HfCl4 adsorbed on a full inhibitor layer of butylamine (bound by BuNH2 + OH* → C4H10N* + H2O; 4.2 per nm²), less one molecule per cell, on amorphous HfO₂ with 6.7 OH/nm² (1.19 nm² periodic slab, gas held at 10 Pa) was studied in transition-state theory on ωB97M-V//r2SCAN+rVV10 (remark: not checked against measurements; one patch of a glass that a learned potential made; with estimated vibrations), where its log10 of the equilibrium fractional coverage by the intact molecule, ignoring reactions (250 °C) equals 0.0. Within transition-state theory on ωB97M-V//r2SCAN+rVV10, CF3C2H4SH adsorbed on methylated amorphous SiO2 (a model of SiOCH), with 2.8 Si-CH3 and 1.4 OH per nm² (1.45 nm² cell, gas at 10 Pa) (remark: not checked against measurements; one patch of a glass that a learned potential made; the slab may have a lower form) is found to have a log10 of the equilibrium fractional coverage by the intact molecule, ignoring reactions (250 °C) of -7.0. Dicarbonyl(cyclopentadienyl)(ethyl)ruthenium adsorbed on a full inhibitor layer of aniline (bound by aniline → C6H6N* + ½ H2; 1.9 per nm²) on clean Ru(0001) (1.57 nm² periodic slab, gas held at 10 Pa) was studied in transition-state theory on r2SCAN+rVV10 (remark: not checked against measurements; with estimated vibrations), where its log10 of the equilibrium fractional coverage by the intact molecule, ignoring reactions (250 °C) equals 0.0. HfCl4 adsorbed on a full inhibitor layer of 1,3-diisopropylimidazol-2-ylidene (bound by IiPr → C9H15N2* + ½ H2; 1.3 per nm²), less one molecule per cell, on clean W(110) (1.48 nm² periodic slab, gas held at 10 Pa) was studied in transition-state theory on rev-vdW-DF2//r2SCAN+rVV10 (remark: not checked against measurements; with estimated vibrations), where its log10 of the equilibrium fractional coverage by the intact molecule, ignoring reactions (250 °C) equals 0.0.